Calculated properties

compound; system; method; remark; binding energy of occupied level 7 (counted from the highest, with levels of like energy grouped) [eV]; binding energy of occupied level 8 (counted from the highest, with levels of like energy grouped) [eV]; binding energy of occupied level 9 (counted from the highest, with levels of like energy grouped) [eV]; binding energy of occupied level 10 (counted from the highest, with levels of like energy grouped) [eV]; binding energy of occupied level 11 (counted from the highest, with levels of like energy grouped) [eV]; binding energy of occupied level 12 (counted from the highest, with levels of like energy grouped) [eV]
gaseous NiCl(NH2); name: amidochloronickel; G0W0@ωB97X-D3(BJ)//ωB97X-D3(BJ); not checked against measurements; 11.2; 11.6; 11.7; 12.2; 12.4; 12.6